formula; space group; system; method; result; experimental value
Al2S2BrCl; No. 8; -; r2SCAN+rVV10; "nearest neighbours (Al–Cl) 2.10 Å; nearest neighbours (Al–Br) 2.25 Å; nearest neighbours (Al–S) 2.29 Å"; -
MnMoF6; No. 2; -; r2SCAN+U; "elastic constant (C24) 14.9 GPa; elastic constant (C25) 0.9 GPa; elastic constant (C26) 0.8 GPa; elastic constant (C34) 0.0 GPa; elastic constant (C35) -1.8 GPa; elastic constant (C36) 2.9 GPa"; -
In5As3Se3; No. 25; -; HSE06 hybrid DFT; computed band gap 0.87 eV; -
HoAl; No. 57; -; r2SCAN meta-GGA; states at the Fermi level 0.57 per eV per atom; -
Au2Ga2Sb; P63/mmc; -; r2SCAN meta-GGA; states at Fermi level with spin-orbit coupling 0.34 per eV per atom; -
Rb2UPuS4; No. 10; -; r2SCAN+rVV10; formation energy -1.86 eV per atom; -
FeIrGa; No. 189; 193Ir Mössbauer spectroscopy; r2SCAN meta-GGA; mean isomer shift against Ir metal 0.14 mm/s; -
ErGa; No. 63; -; r2SCAN meta-GGA; mean interband ε2 from 800 to 2500 nm 24; -
Zr3Zn3Al2; No. 63; -; r2SCAN meta-GGA; "states at the Fermi level per eV per atom of its element (Zr 4d) 1.25; states at the Fermi level per eV per atom of its element (Zn 3d) 0.026; states at the Fermi level per eV per atom of its element (Al 3p) 0.26"; -
Cs2YNpO6; R-3m; -; r2SCAN meta-GGA; "mean Bader charge (Cs) 0.86 e; mean Bader charge (Y) 2.22 e; mean Bader charge (Np) 2.88 e; mean Bader charge (O) -1.14 e"; -
Sr2AuSn3; Cm; -; r2SCAN meta-GGA; "reflectance (450 nm) 56 %; reflectance (550 nm) 54 %; reflectance (633 nm) 53 %; reflectance (650 nm) 53 %"; -
CdSe; No. 176; -; r2SCAN+rVV10; electron effective mass 0.16 electron masses; CdSe (wurtzite, P63mc): electron mass 0.13 m_e (300 K)
Ti2V5Mo4; C2/m; -; r2SCAN meta-GGA; "interband ε2 (3 eV) 21; interband ε2 (5 eV) 13"; -
SrFeF5; No. 71; -; HSE06 hybrid DFT; computed least direct gap 5.00 eV; -
RhTeBr; No. 156; -; r2SCAN+rVV10 shifted to the HSE06 gap; "refractive index at long wavelengths 3.16; electronic permittivity 10.0; refractive index at 589 nm 4.40; birefringence at long wavelengths 0.469; birefringence at 589 nm 0.327; onset of direct absorption at 1 per μm 2.04 eV"; -
VTe; No. 129; -; r2SCAN+rVV10; "electron density of states mass 6.7 m_e; effective density of conduction states at 300 K 4.4e+20 per cm³; distance to the next conduction band of its spin 0.00 eV; hole mass 0.41 m_e; hole density of states mass 0.42 m_e; effective density of valence states at 300 K 6.8e+18 per cm³"; -